compound, space group, case, functional, result
V₃Cr₅, "P4/mmm, No. 123", -, optB86b-vdW, calculated bandgap 0.0 eV
Sr₂CaMgCl₈, "Cmmm, No. 65", -, PET-OMat-S (machine-learned potential), volume 30 A^3/atom
FePt₂Pd₆, "C2/m, No. 12", -, EAM (force field), K_0 217 GPa
Ba₂Rh₂Zn, "C2/c, No. 15", -, DFT-r2SCAN, crystal density 7.366 g/cc; average nearest-neighbour interatomic distance 2.806 Å; cell parameter a 10.31 Å; b-axis lattice constant 6.073 Å; lattice constant c 8.065 Å; conventional unit-cell parameter β 102.9 degrees
Sc₂GeSe₄, "Fd3̄m, No. 227", -, SevenNet-0 (machine-learned potential), G_H 6.43 GPa; Young's modulus (Voigt–Reuss–Hill average) 18.34 GPa; elastic stiffness c11 49.71 GPa; elastic stiffness c12 37.47 GPa; elastic stiffness c44 6.65 GPa; Poisson's ratio (Voigt–Reuss–Hill average) 0.426
CoPtNi₃Al₃, "Amm2, No. 38", +1.5% biaxial strain in the (010) plane, DFT-r2SCAN, cell parameter a 2.826 Å; b-axis lattice constant 8.144 Å; lattice constant c 8.483 Å; crystal density 8.692 g/cc; average nearest-neighbour interatomic distance 2.469 Å; min. Al–1NN distance 2.429 Å
WNi₄Al₃, "I4/mmm, No. 139", -, DFT-PBEsol, volume 12 A^3/atom
SnGe3, Imm2, -, rev-vdW-DF2, calculated bandgap 0.0 eV